Experimentally, CaSO4 (CaSO4 II (anhydrite), Cmcm) has a density of 2.96 g/cm³. Experimentally, CaSO4 (Cmcm) has a cohesive energy of 2887.8 kJ/mol, or 4.9883 eV per atom (298 K, enthalpy of atomisation at 298.15 K). DFT (r2SCAN) gives CaSO4 in I41/a an energy above hull (E_hull) of 51 meV/atom, an atomisation energy per atom of 5.07 eV/atom and a mass density of 3.31 g/cm³. r2SCAN+U shifted to the HSE06 gap predicts that UInTlCl₆ in P3̄1c has an ordinary index no at 589 nm (E ⊥ c) of 1.88 and a RI at 589 nm (along c) of 1.81. DFT (r2SCAN) gives PbPdI₄O₁₂ in P1 an I–O nearest-neighbor distance of 1.80 Å, a Pd–O nearest-neighbor distance of 1.99 Å and a Pb–O nearest-neighbor distance of 2.56 Å. r2SCAN shifted to the HSE06 gap predicts that Mg₃SnC₄O₁₂ in R32 has an ordinary index no at 589 nm (E ⊥ c) of 1.87 and a RI at 589 nm (along c) of 1.66. DFT (r2SCAN) predicts that ZnScY in I4mm has an imaginary dielectric function ε2 (interband only) at 0.5 eV of 46, an imaginary dielectric function ε2 (interband only) at 0.75 eV of 41, an imaginary dielectric function ε2 (interband only) at 1 eV of 39, an imaginary dielectric function ε2 (interband only) at 1.25 eV of 29, an imaginary dielectric function ε2 (interband only) at 1.5 eV of 19 and an imaginary dielectric function ε2 (interband only) at 2 eV of 16. hybrid DFT (HSE06) predicts that CmS2Br2 in C2/m has a calculated VBM–CBM gap of 2.27 eV. DFT (r2SCAN) predicts that Zn₈Pd₃Sr₃ in Immm has an imaginary dielectric function ε2 (interband only) at 0.5 eV of 87, an imaginary dielectric function ε2 (interband only) at 0.75 eV of 46, an imaginary dielectric function ε2 (interband only) at 1 eV of 31, an imaginary dielectric function ε2 (interband only) at 1.25 eV of 22, an imaginary dielectric function ε2 (interband only) at 1.5 eV of 19 and an imaginary dielectric function ε2 (interband only) at 2 eV of 13. r2SCAN+U gives CaLaCrVO6 in Pc a shear modulus G of 97.0 GPa, a Young modulus of 249 GPa, a Poisson ratio (ν) of 0.28, a mass density of 5.55 g/cm³, a bulk modulus B of 190 GPa and an A^U of 0.06. DFT (r2SCAN) gives GaSr₄ON₃ in Pbca a pressure derivative of the band gap of 50.4 meV/GPa, a calculated V(dE_g/dV) of -3.51 eV, a calculated hydrostatic deformation potential of the lowest direct gap (dE/d ln V) of -3.51 eV and a bulk modulus B of 69.6 GPa. DFT (r2SCAN) predicts that Ni₂SiP in Pbca has a shear modulus G of 76.9 GPa, a Young modulus of 201 GPa, a Poisson ratio (ν) of 0.31, a mass density of 5.96 g/cm³, a bulk modulus B of 174 GPa and an A^U of 0.43. DFT (r2SCAN) gives Zn₃Cu₂Sc₃ in P6̄2m a Sc 3d orbital occupancy per atom of 2.1, an occupied Sc 3d band center relative to the Fermi level of -1.78 eV, a Cu 3d orbital occupancy per atom of 9.7, an occupied Cu 3d band center relative to the Fermi level of -3.64 eV, a Zn 3d orbital occupancy per atom of 10 and an occupied Zn 3d band center relative to the Fermi level of -7.27 eV. DFT (r2SCAN) predicts that ThCr2Si2-type Ni₂SmAs₂ has an optical reflectivity R at 450 nm of 39 %, an optical reflectivity R at 550 nm of 49 %, an optical reflectivity R at 633 nm of 53 % and an optical reflectivity R at 650 nm of 53 %.